Calculated properties

crystal & symmetry & system & functional & result & expt. \\
\hline
alpha-magnesium & - & - & PBEsol & bulk modulus 38 GPa & bulk modulus = 34.1 GPa (hcp) \\
Ta3Nb5N8 & P3m1, trigonal & +1.5% biaxial strain in the (0001) plane & PET-OMat-S (machine-learned potential) & energy relative to the unstrained cell 10.88 meV/atom; mean in-plane stress, positive in tension 10.19 GPa & - \\